First-principles data

[rev-vdW-DF2] elementary step NH3* ⟶ NH2* + H* on a Rh(111) surface precovered with hexafluoroacetylacetonate at 1.3 nm⁻², 1.57 nm² cell, hfac: hexafluoroacetylacetonate: N-H bond length in the transition state (breaking bond) = 1.46 Å, absolute value of the transition-state imaginary frequency, frozen slab = 1134 cm⁻¹, net charge on the adsorbate at the saddle point (Bader partitioning) = 0.04 e, ΔE_ZPE‡ for the forward reaction = -0.19 eV
[rev-vdW-DF2] H transfer from adsorbed HN(CH3)2 to the Mo/Si-terminated tetragonal MoSi2(110) surface to give N(CH3)2* and H*: N-H bond length in the transition state (breaking bond) = 1.59 Å, absolute value of the transition-state imaginary frequency, frozen slab = 1119 cm⁻¹, net charge on the adsorbate at the saddle point (Bader partitioning) = -0.42 e, ΔE_ZPE‡ for the forward reaction = -0.26 eV
[rev-vdW-DF2] reaction Hf(NH3)(Cp)* → Hf(NH2)(Cp)* + H* on Hf/N-terminated HfN(100) (remark: the barrier may be too low, as DFT didn't follow the whole path): N-H bond length in the transition state (breaking bond) = 1.22 Å, absolute value of the transition-state imaginary frequency, frozen slab = 1027 cm⁻¹, net charge on the adsorbate at the saddle point (Bader partitioning) = 0.02 e, ΔE_ZPE‡ for the forward reaction = -0.15 eV
[rev-vdW-DF2] adsorbed N2H4 → adsorbed NH2NH + adsorbed H on Ru(10-15) bearing 2.4 Me-amd ligands per nm², 1.69 nm² cell, Me-amd: N,N'-dimethylacetamidinate (remark: the barrier may be too high, as the path starts above the reactants' lowest state): N-H bond length in the transition state (breaking bond) = 1.49 Å, absolute value of the transition-state imaginary frequency, frozen slab = 1225 cm⁻¹, net charge on the adsorbate at the saddle point (Bader partitioning) = -0.24 e, ΔE_ZPE‡ for the forward reaction = -0.25 eV